Simulation summary

| Formula | Case | Method | Result |
|---|---|---|---|
| vapor-phase ligand metathesis of NbI₅ with TiCl₄ giving NbClI₄ and TiCl₃I | - | ωB97X-D3(BJ) | d(Nb–Cl) of the new bond in the first product 2.30 angstrom; Mayer bond order of the new Nb-Cl bond in the first product 1.17; net atomic charge of Nb in the first product by Hirshfeld partitioning 0.51 e; Ti-I distance (new bond, second product) 2.50 angstrom; MBO of the newly formed Ti–I bond in product 2 1.30; q(Ti) (Hirshfeld, second product) 0.36 e |
| saddle point for the gas-phase NbCl₅ + Si₂Cl₆ → Nb(SiCl₃)Cl₄ + SiCl₄ silylation reaction | singlet path | ωB97X-D3(BJ) | bond-breaking Nb···Cl distance 2.70 angstrom; Mayer bond order of the breaking Nb–Cl bond 0.45; breaking-bond distance r(Si–Si) 2.67 angstrom; breaking Si···Si Mayer bond order 0.56; r_Nb–Si (forming bond) 3.27 angstrom; Mayer bond order of the forming Nb-Si bond 0.20 |
| gas-phase reaction NbCl₄I + HI → NbCl₃I₂ + HCl | - | ωB97X-D3(BJ) | R_Nb–Cl (reacting bond in reactant 1) 2.30 angstrom; Nb–Cl Mayer bond order in the first reactant (reacting bond) 1.15; net charge on the Nb atom in reactant 1 by Hirshfeld partitioning 0.68 e; length of the hydrogen–iodine bond that reacts in the second reactant 1.61 angstrom; Mayer bond order of the second reactant's reacting hydrogen–iodine bond 0.99 |